- amorphous InGaZnO4 of low density (4.75 g/cm³), In atom (bonded to 4 O; 3.74 Å from the defect) at an O vacancy holding one H (charge -1; as H on metal; the missing O was bonded to 1 Ga and 3 Zn; nearest metals Ga at 1.7 Å, Zn at 1.8 Å, Zn at 2.1 Å, Ga at 3.7 Å and In at 3.7 Å): r²SCAN (remark: not checked against measurements; a learned potential made the glass; it may ionize in a larger cell; metals trap two of the electrons, and in HSE06 such forms are almost never as stable as charge +1; without the cell's charged background, about 0.2 eV higher per unit of positive charge; with the core hole its sign may differ) In 1s XPS binding energy shift (initial-state approximation) referenced to the mean of all In sites in the defect-free film 0.34 eV, In 1s binding energy shift without final-state effects, relative to the same atom in the absence of the defect 0.12 eV
- an O vacancy in a stack of orthorhombic Hf0.5Zr0.5O2 between TiN(111) electrodes with 5.6 more O per nm², 4.1 Å from the electrode's outer plane at interface 1, in the orthorhombic Hf0.5Zr0.5O2, at a site bonded to 2 Hf + 2 Zr, 6.3×10¹³ per cm²: r²SCAN (remark: one site in one model) Bader charge transfer from defect to electrode, in electrons gained by the electrode -0.46, shortest Hf-Hf distance across the vacancy 3.26 Å
- a-SiO2 with a surface OH coverage of 4.1 per nm², MoCl5 adsorbed on a full inhibitor layer of (dimethylamino)trimethylsilane (bound by SiMe3(NMe2) + H* → SiC3H9* + C2H7N; 2.8 per nm²), 1.45 nm² cell, gas at 10 Pa: transition-state theory on r2SCAN+rVV10 (remark: not checked against measurements; one patch of a glass that a learned potential made; the slab has a lower form; with estimated vibrations) lg θeq for molecular adsorption at 400 °C, with no reactions considered -9.3
- one Hf atom on free-standing graphene with a divacancy whose 4 rim atoms each carry one H, where it lands: r2SCAN+rVV10 QTAIM charge of Hf 1.88 e, Hirshfeld spin moment of Hf 0.00 Bohr magnetons, net spin magnetization 0 Bohr magnetons, shortest Hf-C distance 2.18 Å, shortest Hf-H distance 2.19 Å
- gaseous NbF5(NCMe), NCMe: acetonitrile: PBE0-D3(BJ) molecular dipole 7.95 D, HOMO eigenvalue -10.84 eV, computed HOMO-LUMO separation 8.52 eV, zero-point vibrational energy 153.3 kJ mol⁻¹, molar entropy under standard conditions of pressure, 298 K 442 J/(mol K), strongest infrared absorption peak, harmonic wavenumber 683 1/cm
- amorphous indium gallium zinc oxide with an atomic ratio of In:Ga:Zn = 3:1:1, In atom (bonded to 6 O; 3.89 Å from the defect) at interstitial H (charge +1; as a hydroxyl; nearest metals In at 2.6 Å, In at 2.6 Å, In at 3.0 Å, Ga at 3.2 Å and In at 3.8 Å): LAK on r2SCAN geometries (remark: such values missed their lab check, which had only other elements; a learned potential made the glass) C_Q(¹¹⁵In) -239 MHz
- amorphous Si3N4 with surface densities of 4.3 NH2 and 4.3 NH per nm², (ethylcyclopentadienyl)(pyrrolyl)ruthenium adsorbed on a full inhibitor layer of acetic acid (bound by AcOH + NH2* → C2H3O2* + NH3; 4.3 per nm²), less one molecule per cell,, 1.16 nm² cell, gas at 10 Pa: transition-state theory on ωB97M-V//r2SCAN+rVV10 (remark: not checked against measurements; one patch of a glass that a learned potential made; the slab has a lower form; with estimated vibrations) lg θeq for molecular adsorption at 250 °C, with no reactions considered -3.3
- single Ni dopant replacing a host atom 4.4 Å under the W(110) surface: rev-vdW-DF2 Δz of Ni from the topmost clean-surface atoms (positive outward) -4.49 Å, Ni offset from the lattice site 0.07 Å, shortest Ni–W distance 2.69 Å, Bader net atomic charge Q(Ni) -0.31 e, maximum host-atom displacement Δr_max 0.06 Å
- aqueous cleavage of the Si-O bond of Si(OSi(OH)3)2F-OSi(OH)3 (a cluster model of SiO2) by HF with H3O⁺, 3 further explicit waters, etchant at 1 mol/L, its parts already together, associative path: ωB97M-V/SMD//B3LYP-D4 (remark: this method missed its lab check) Eel(reactant complex) − Eel(separated reactants) -60.6 kJ mol⁻¹, ΔE_elec of TS1 (Si–F formation, H transfer) vs. separated reactants -15.5 kJ mol⁻¹, electronic energy ΔE of the addition intermediate referenced to the free reactants -37.6 kJ mol⁻¹, relative electronic energy of transition state 2 (Si-O scission and H transfer, separated reactants as zero) -28.4 kJ mol⁻¹, relative electronic energy of the product complex (separated reactants set to zero) -56.7 kJ mol⁻¹
- reaction 5 MoCl4(g) + 16 SiHCl3(g) → Mo5Si3(s) + 13 SiCl4(g) + 16 HCl(g): optB88-vdW//rev-vdW-DF2 (remark: this method missed its lab check, putting depositions too far uphill) reaction energy without zero-point or thermal corrections -1.41 eV, reaction free energy at 200 °C with each gas at 1 bar -4.60 eV, reaction free energy at 300 °C with each gas at 1 bar -5.21 eV, reaction free energy at 400 °C with each gas at 1 bar -5.83 eV
- gas-phase dissociative ionization e⁻ + Si(OH)2(OEt) → Si(OH)(OEt)⁺ + OH + 2 e⁻: B2GP-PLYP-D3(BJ)//ωB97X-D3(BJ) (remark: not checked against measurements) 0 K thermochemical limit for the reaction 11.95 eV
- wz-ZnO with a cation-site Ca concentration of 8.33%, (0001) film at +2% biaxial strain, one quasi-random Zn44Ca4O48 cell: r2SCAN+rVV10 (remark: not checked against measurements) kt^2 19.4 %